HSE06 gives a hafnium atom occupying a copper lattice site (Hf_Cu) in TiCu₂Al [#225] (1 in 16) a density of states within about 0.4 eV of the Fermi level of 0.392 states/eV per atom.

PBEsol predicts that a tungsten atom occupying a titanium lattice site (W_Ti) in Ti₃Se₄ [#176] (1 in 12) (remark: doubtful: the average over energy may be far from the value at the Fermi level itself, and can even change the other way) has a density of states within about 0.4 eV of the Fermi level of 0.564 states/eV per atom.

vdW-DF2 predicts that an iodine atom occupying a sulfur lattice site (I_S) in Zr₃SSe₄Te [#156] (1 in 4) has a density of states within about 0.4 eV of the Fermi level of 0.274 states/eV per atom.

r²SCAN predicts that Nb6SnPb [Pm-3] has a density of states within about 0.4 eV of the Fermi level of 1.111 states/eV per atom, a highest zone-centre vibration of the computed cell of 197.1 cm⁻¹ and an energy of mixing from Nb3Sn and Nb3Pb in the Pm-3n structure of -1.455 meV/atom.

HISS gives a neutral Ga interstitial in SrPt2GaGe [P4/nmm] (30-atom cell) a density of states within about 0.4 eV of the Fermi level of 0.356 states/eV per atom.

r²SCAN+SOC predicts that TiIrRhIn [I-4m2] has a density of states within about 0.4 eV of the Fermi level of 0.321 states/eV per atom.

r²SCAN predicts that GeSi₄C₂ [#8] has a density of states within about 0.4 eV of the Fermi level of 0.164 states/eV per atom.

r²SCAN gives Sc₂Cu₅NiGe [#8] a density of states within about 0.4 eV of the Fermi level of 0.448 states/eV per atom and an energy of mixing from Sc2Ni6Ge and Sc2Cu6Ge in the C2/m structure of -12.57 meV/atom.